Computed values

compound, case, functional, remark, result
fcc Cu(111) / L12 Ni3Si(111) junction, "listed from the bottom up, matched at 4:1 surface cells, strained by up to 1.6%, close-packed rows parallel", r²SCAN + Landauer transport, this method missed its lab check on sharp joins of pure metals; an idealized interface; it has moments that may be an artifact, specific resistance 7.41 fΩ m²; mean reflection coefficient for electrons arriving from the bottom Cu layer 90.5 %; mean electron reflection probability for incidence from the upper Ni3Si 66.6 %; Landauer G/A 0.1060 ×10¹⁵ S/m²
fcc-Au Σ13 symmetric tilt GB with boundary plane (510) and misorientation axis [001], -, PBEsol + Landauer transport, the same calculation in r2SCAN missed its lab check, specific resistance 0.181 fΩ m²; average electron reflection coefficient 13.8 %; Landauer G/A 0.7582 ×10¹⁵ S/m²
(30-31)[1-210] symmetric tilt GB in hcp Hf, -, LAK + Landauer transport, the same calculation in r2SCAN missed its lab check, specific resistance 3.10 fΩ m²; average electron reflection coefficient 61.0 %; Landauer G/A 0.1968 ×10¹⁵ S/m²
the Σ67 (337)[1-10] symmetric tilt grain boundary in rock-salt HfN, -, PBEsol with spin–orbit coupling + Landauer transport, the same calculation in r2SCAN missed its lab check on pure metals' clean boundaries, specific resistance 2.11 fΩ m²; average electron reflection coefficient 70.3 %; Landauer G/A 0.3328 ×10¹⁵ S/m²
the Σ27 (115)[1-10] symmetric tilt grain boundary in bcc Ta, -, PBEsol with spin–orbit coupling + Landauer transport, the same calculation in r2SCAN missed its lab check; may depend on the cell's size, specific resistance 1.04 fΩ m²; average electron reflection coefficient 65.1 %; Landauer G/A 0.6280 ×10¹⁵ S/m²